Simulation summary

a-InGaZnO4 obtained at a quenching rate of 270 K ps⁻¹, Ga atom (bonded to 4 O at 1.78 to 2.01 Å), pristine structure from quench run 1 by HSE06 on r2SCAN geometries (remark: such values missed their lab check; a learned potential made the glass) => quadrupole coupling C_Q of ⁷¹Ga 37.1 MHz